hydroxylated monoclinic HfO2(001), with 7.6 bridging OH per nm², surface Hf atom (bonded to 6 O, and to Cl of the adsorbate; 1.1 Å below the adsorbate-free surface's top heavy atom) beside the adsorbed product of the step O-H* + Si2Cl6 → O-Si(SiCl3)Cl2* + HCl (SiCl3 = trichlorosilyl), coverage 0.95 per nm² by r²SCAN on r²SCAN+rVV10 geometries (remark: the product may have lower forms) => ground-state q_Bader(Hf) 2.62 e, Bader charge on core-ionised Hf, counting the hole's positive charge 2.76 e